Computed values

PbBi (#123) by DFT (PBE) (remark: doubtful) => average band velocity magnitude at E_F 11.08 10⁵ m/s
AlB7As8 (#25) by PET-MAD-S 1.6+D3(BJ) (machine-learned potential) => mean atomic volume 19.0 Å³ per atom
RbNiI3 (#194) by PBEsol0 => highest spin magnetic moment among all atomic sites 1.506 μB
YIn2AlN4 (#139), at p = 8 GPa by DFT (PBE) => ΔV/V_0 -4.298 %